DFT results

Zr6ZnSn (Pm-3) by r²SCAN -> atomic volume 21.6 Å^3/atom
BiSbO3 (Pna21) by PBE0-1/3 -> calculated E_g^dir 4.689 eV
delafossite YCuO2 (R-3m), +1.5% shear strain between [11-20] and [1-100] by GGA-PBEsol -> calculated E_g^dir 2.669 eV
Hf2Ge (I4/mcm), +4.5% shear strain between [001] and [110] by PET-OMAD-S (machine-learned potential) (remark: without LO-TO splitting) -> highest Γ-point phonon frequency 233 1/cm
GaIn2La3 (P-3m1) by PET-MAD-S 1.6 (machine-learned potential) (remark: without LO-TO splitting) -> highest Γ-point phonon frequency 120 1/cm
TbNaO2 (I41/amd), biaxial ε_∥ = +0.5%, (001) plane by PBEsol+SOC -> highest spin magnetic moment among all atomic sites 5.738 μB, largest absolute orbital contribution to an atom's magnetic moment 1.315 μB
LaSeO3F (P-1) by HSE -> calculated band gap 5.69 eV
CdSc4P4S (R3m) by TASK -> hole effective mass (harmonic mean over directions) 2.652 m0
Ta4Zr2C3 (P31m) by r²SCAN+SOC -> electronic density of states near the Fermi level (within about 0.2 eV) 0.673 states/eV per atom
ZnCu2Ti3 (P4/mmm), cell parameters taken from Sc3Cu2Zn by DFT-LDA -> magnetic moment 0.26 μB per atom
MoW3S5Se3 (P3m1), uniaxial [11-20] strain of -0.8% by r²SCAN+D3(BJ) (remark: without LO-TO splitting) -> highest Γ-point phonon frequency 469 1/cm
Sr2Mn2OSe2F2 (I4/mmm) by r²SCAN -> magnetic moment 0.00 μB per atom
InScYMg (F-43m) by r²SCAN+rVV10 -> ΔE_f -0.40 eV/atom
Cd2Mg2SSe2Te (Amm2) by GGA-PBEsol -> v_t (polycrystal) 1.831 km s⁻¹, elastic Debye temperature θ_D 202.7 K
1T-vanadium(IV) selenide, +4.5% shear, axes [1-100] and [11-20] by HISS -> calculated band gap 0.00 eV
Ga2Ge2O7 (Fd-3m) by MACE-MPA-0 (machine-learned potential) -> ΔE_f -1.68 eV/atom